Within r2SCAN+rVV10, substitutional Si on the Hf site in freestanding 1T-HfS2 monolayer (remark: such values missed their lab check) is found to have a (2+/0) thermodynamic transition level above the valence band edge of -0.21 eV, a (2+/0) thermodynamic transition level below the conduction band edge of 1.83 eV and a Fermi-level position of the +2/0 charge-state transition, with the vacuum level as zero of -6.91 eV.
Measurements on Ge (Fd-3m) find a defect level above the valence band of 0.37 eV (for Mn, double acceptor, second ionization level) and a defect level below the conduction band of 0.37 eV (for Mn, second level of double acceptor). Within HSE06 hybrid DFT, a Mn substitutional (Mn_{Ge}) in germanium-I (remark: an unsure finite-size correction; spin-orbit coupling matters here, and is left out; less sure for a partly filled d or f shell; a charge may not be stable; this method missed its lab check) is found to have a (-/2-) thermodynamic transition level above the valence band edge of 0.71 eV and a (-/2-) thermodynamic transition level below the conduction band edge of 0.05 eV.
Mn on C's site in diamond (C) was studied in r2SCAN with HSE06 band edges (remark: less sure for a partly filled d or f shell; the host's gap may be too narrow; this method missed its lab check), where its (+/0) thermodynamic transition level above the valence band edge equals 1.60 eV, its donor ionization energy (+/0) equals 3.70 eV, its acceptor ionization energy (0/-) equals 3.13 eV and its (0/-) thermodynamic transition level below the conduction band edge equals 2.17 eV.
Rh replacing Hf (Rh_{Hf}) in monoclinic hafnium oxide (P2_1/c) (net spin 0 μB at charge -1 and 1 μB at charge -2) was studied in r2SCAN meta-GGA (remark: this method missed its lab check), where its (-/2-) thermodynamic transition level above the valence band edge equals 3.49 eV and its (-/2-) thermodynamic transition level below the conduction band edge equals 1.10 eV.
The O-O pair (O_{i}–O_{C}) in 4H-silicon carbide (in its lowest form at each charge) was studied in DD-r2SCAN (remark: its two charges lie on unlike sites or axes; not checked against measurements), where its (2+/0) thermodynamic transition level above the valence band edge equals 0.47 eV, its d(E_T − E_V)/dp, +2/0 level equals 4 meV/GPa and its ∂(E_CBM − ε(+2/0))/∂P equals -1 meV/GPa.
Co replacing In (Co_{In}) in Al7InN8 (Cm) (an ordered alloy) was studied in DD-RSH-CAM (remark: less sure for a partly filled d or f shell; this method missed its lab check), where its (+/0) thermodynamic transition level above the valence band edge equals 0.46 eV, its donor ionization energy (+/0) equals 4.77 eV, its acceptor ionization energy (0/-) equals 2.46 eV and its (0/-) thermodynamic transition level below the conduction band edge equals 2.76 eV.
Within HSE06 hybrid DFT, Sb adatom on free-standing monolayer 2H-MoSe2 (remark: such values missed their lab check) is found to have a (+/0) thermodynamic transition level above the valence band edge of 0.46 eV, a donor ionization energy (+/0) of 1.52 eV and a Fermi-level position of the +1/0 charge-state transition, with the vacuum level as zero of -5.26 eV.
an adatom of Mo on free-standing monolayer MoS2 (2H) under 2% biaxial compression was studied in dielectric-dependent range-separated hybrid r2SCAN (remark: the same atoms are lower as another defect; such values missed their lab check), where its (+/0) thermodynamic transition level above the valence band edge equals 1.61 eV, its donor ionization energy (+/0) equals 1.40 eV, its Fermi-level position of the +1/0 charge-state transition, with the vacuum level as zero equals -4.96 eV, its acceptor ionization energy (0/-) equals 2.67 eV, its (0/-) thermodynamic transition level below the conduction band edge equals 0.35 eV and its Fermi-level position of the 0/-1 charge-state transition, with the vacuum level as zero equals -3.91 eV.
A H interstitial defect (H_{i}) in silicon carbodiimide nitride (Si2CN4) (Aea2) was studied in DD-RSH-CAM (remark: a lower state may be missing; this method missed its lab check), where its (+/-) thermodynamic transition level above the valence band edge equals 3.81 eV and its (+/-) thermodynamic transition level below the conduction band edge equals 3.66 eV.
A Ta interstitial defect (Ta_{i}) in rutile germanium dioxide (P4_2/mnm) was studied in HSE06 hybrid DFT (remark: a lower state may be missing; spin-orbit coupling matters here, and is left out; less sure for a partly filled d or f shell; the host's gap may be too narrow; this method missed its lab check), where its (3+/+) thermodynamic transition level above the valence band edge equals 3.39 eV and its (3+/+) thermodynamic transition level below the conduction band edge equals 0.41 eV.
P replacing Ti (P_{Ti}) in tetragonal barium titanate (P4mm) was studied in HSE06 + a hydrogenic model with r2SCAN's band mass (remark: the perfect host is probably unstable at 0 K; the host's gap is unsure; this method missed its lab check), where its (+/0) thermodynamic transition level above the valence band edge equals 3.37 eV and its donor ionization energy (+/0) equals 0.00 eV.
interstitially incorporated Ru in amorphous HfO2 (mean over cells' lowest sites) was studied in DD-PBE0 on r2SCAN geometries (remark: not checked against measurements; a learned potential made the glass), where its (4+/3+) thermodynamic transition level above the valence band edge equals 2.01 eV, its (3+/2+) thermodynamic transition level above the valence band edge equals 2.52 eV, its (2+/+) thermodynamic transition level above the valence band edge equals 3.47 eV, its (+/0) thermodynamic transition level above the valence band edge equals 3.51 eV and its acceptor ionization energy (0/-) equals 4.80 eV.
Within r2SCAN with HSE06 band edges, As replacing F (As_{F}) in rutile magnesium fluoride (P4_2/mnm) (remark: an unsure finite-size correction; the host's gap may be too narrow) is found to have a (3+/2+) thermodynamic transition level above the valence band edge of 3.32 eV, a (3+/2+) thermodynamic transition level below the conduction band edge of 6.15 eV, a (2+/+) thermodynamic transition level above the valence band edge of 4.66 eV and a (2+/+) thermodynamic transition level below the conduction band edge of 4.81 eV.
Within r2SCAN with HSE06 band edges + a polaron self-interaction correction, Sr on Al's site in wurtzite AlN (P63mc) (remark: the host's gap may be too narrow; this method missed its lab check) is found to have an acceptor ionization energy (0/-) of 1.68 eV and a (0/-) thermodynamic transition level below the conduction band edge of 3.92 eV.
As measured, Si (Fd-3m) has a defect level below the conduction band of 0.16 eV (for H, donor level, interstitial hydrogen) and a defect level below the conduction band of 0.175 eV (for H, donor (0/+), bond-centred interstitial H, ionization enthalpy, in situ DLTS). A H interstitial defect (H_{i}) in diamond cubic silicon (Fd-3m) (net spin 0 μB at charge +1 and 1 μB at charge 0) was studied in r2SCAN meta-GGA (remark: one charge is never the lowest (negative U); this method missed its lab check), where its (+/0) thermodynamic transition level above the valence band edge equals 0.62 eV and its donor ionization energy (+/0) equals 0.16 eV.
Ga on Sn's site in free-standing monolayer 1T-SnS2 was studied in r2SCAN+rVV10+SOC (remark: one charge is never the lowest in HSE06 (negative U); such values missed their lab check), where its (+/0) thermodynamic transition level above the valence band edge equals 0.85 eV, its donor ionization energy (+/0) equals 1.10 eV, its Fermi-level position of the +1/0 charge-state transition, with the vacuum level as zero equals -6.26 eV, its acceptor ionization energy (0/-) equals 0.50 eV, its (0/-) thermodynamic transition level below the conduction band edge equals 1.46 eV and its Fermi-level position of the 0/-1 charge-state transition, with the vacuum level as zero equals -6.61 eV.
Within HSE06 hybrid DFT, Al replacing Ge (Al_{Ge}) in Ge4Se3S (P-1) (an ordered alloy, on the 2i site with 1 S + 2 Se neighbours at a mean 2.53 Å) (remark: a charge may not be stable; not checked against measurements) is found to have a (+/0) thermodynamic transition level above the valence band edge of 0.68 eV, a donor ionization energy (+/0) of 0.79 eV, an acceptor ionization energy (0/-) of 0.71 eV and a (0/-) thermodynamic transition level below the conduction band edge of 0.75 eV.
Within HSE06 hybrid DFT, B replacing Ca (B_{Ca}) in fluorite calcium fluoride (remark: a charge may not be stable; the host's gap may be too narrow; this method missed its lab check) is found to have a (2-/3-) thermodynamic transition level above the valence band edge of 9.33 eV and a (2-/3-) thermodynamic transition level below the conduction band edge of 0.11 eV.
Within HSE06 hybrid DFT, Si on As's site in zinc-blende AlAs (F-43m) (remark: not checked against measurements) is found to have an acceptor ionization energy (0/-) of 0.69 eV and a (0/-) thermodynamic transition level below the conduction band edge of 1.40 eV.
Li adatom on free-standing monolayer 2H-WS2 was studied in r2SCAN+rVV10+SOC (remark: a shallow level, mostly set by the cell's size; depends on the cell's size; such values missed their lab check), where its (+/0) thermodynamic transition level above the valence band edge equals 1.30 eV, its donor ionization energy (+/0) equals 0.41 eV and its Fermi-level position of the +1/0 charge-state transition, with the vacuum level as zero equals -4.42 eV.
Mg replacing Zr (Mg_{Zr}) in polar orthorhombic zirconia was studied in DD-RSH-CAM, where its (0/2-) thermodynamic transition level above the valence band edge equals 2.11 eV and its (0/2-) thermodynamic transition level below the conduction band edge equals 4.36 eV.
Pd on Pt's site beside a vacancy of Se in free-standing monolayer 1T-PtSe2 was studied in r2SCAN+rVV10+SOC (remark: such values missed their lab check), where its (+/0) thermodynamic transition level above the valence band edge equals -0.13 eV, its donor ionization energy (+/0) equals 1.52 eV, its Fermi-level position of the +1/0 charge-state transition, with the vacuum level as zero equals -5.88 eV, its acceptor ionization energy (0/-) equals 1.17 eV, its (0/-) thermodynamic transition level below the conduction band edge equals 0.22 eV and its Fermi-level position of the 0/-1 charge-state transition, with the vacuum level as zero equals -4.58 eV.
O_i in a-Ga-Zn-O (Ga:Zn = 5:1) (at a site where it rests at charge 0 as a peroxide ion, with O bonded to Ga at 1.90 Å, Ga at 2.23 Å, Zn at 2.36 Å, and O bonded to Ga at 1.96 Å, Ga at 2.08 Å) was studied in HSE06 hybrid DFT (remark: a learned potential made the glass; not checked against measurements, and a related check on crystals missed; one site in one model), where its (0/2-) thermodynamic transition level above the valence band edge equals 1.81 eV.
Na replacing As (Na_{As}) in arsenic triselenide (As2Se3) (C2/m) (on the 4i site with 3 Se neighbours at a mean 2.47 Å) was studied in DD-RSH-CAM (remark: this method missed its lab check), where its (0/2-) thermodynamic transition level above the valence band edge equals 0.20 eV and its (0/2-) thermodynamic transition level below the conduction band edge equals 0.74 eV.
N replacing O (N_{O}) in cuprous oxide (Cu2O) (Pn-3m) (in its lowest form at each charge) was studied in HSE06 hybrid DFT (remark: not checked against measurements), where its (+/0) thermodynamic transition level above the valence band edge equals 0.05 eV, its d(E_T − E_V)/dp, +1/0 level equals -1 meV/GPa and its ∂(E_CBM − ε(+1/0))/∂P equals 25 meV/GPa.
Within G0W0@r2SCAN + r2SCAN relaxation energies, H on P's site in zinc-blende GaP (F-43m) (remark: not converged with the cell's size; not checked against measurements) is found to have a (2+/0) thermodynamic transition level above the valence band edge of 0.86 eV.
Within HSE06 hybrid DFT, the O-Ge pair (O_{i}–Ge_{Ga}) in monoclinic gallium oxide (in its lowest form at each charge) (remark: its two charges lie on unlike sites or axes; not checked against measurements) is found to have a (+/-) thermodynamic transition level above the valence band edge of 2.68 eV, a d(E_T − E_V)/dp, +1/-1 level of 12 meV/GPa and a ∂(E_CBM − ε(+1/-1))/∂P of 34 meV/GPa.
Within rev-vdW-DF2, the intralayer interstitial S_i in unsupported monolayer TiS3 (remark: the same atoms are lower as another defect; such values missed their lab check) is found to have a (2+/+) thermodynamic transition level above the valence band edge of -0.57 eV, a (2+/+) thermodynamic transition level below the conduction band edge of 0.87 eV and a Fermi-level position of the +2/+1 charge-state transition, with the vacuum level as zero of -6.15 eV.
An O interstitial defect (O_{i}) in wurtzite gallium nitride (in its lowest form at each charge) was studied in DD-r2SCAN (remark: the same atoms are lower as another defect; not checked against measurements), where its (+/0) thermodynamic transition level above the valence band edge equals 1.39 eV, its d(E_T − E_V)/dp, +1/0 level equals -11 meV/GPa and its ∂(E_CBM − ε(+1/0))/∂P equals 49 meV/GPa.
Within DD-RSH-CAM, Gd replacing W (Gd_{W}) in tungsten trioxide (WO3) (P2_1/c) (remark: 4f levels left out) is found to have a (-/3-) thermodynamic transition level above the valence band edge of 2.29 eV and a (-/3-) thermodynamic transition level below the conduction band edge of 1.60 eV.
Interstitial Ti in alpha-AlF3 (R-3c) was studied in DD-RSH-CAM (remark: a lower state may be missing; less sure for a partly filled d or f shell; the host's gap may be too wide; this method missed its lab check), where its acceptor ionization energy (0/-) equals 12.40 eV, its (0/-) thermodynamic transition level below the conduction band edge equals 3.12 eV, its (-/2-) thermodynamic transition level above the valence band edge equals 13.18 eV and its (-/2-) thermodynamic transition level below the conduction band edge equals 2.34 eV.
A Pt interstitial defect (Pt_{i}) in cubic yttrium oxide was studied in G0W0@r2SCAN + r2SCAN relaxation energies (remark: a lower state may be missing; spin-orbit coupling matters here, and is left out; less sure for a partly filled d or f shell; a charge may not be stable; the carriers may be the host's own; the host's gap may be too narrow; not converged with the cell's size; not checked against measurements), where its (2-/3-) thermodynamic transition level above the valence band edge equals 5.99 eV.